Calculated properties

When Mn12Fe17 (Fmm2, no. 42) is calculated with r2SCAN, the magnetic moment is 0.00 Bohr magnetons per atom.
We ran r2SCAN on BaAl4Se7 (Pc, no. 7) and found that its formation energy from the elements is -1.30 eV/atom.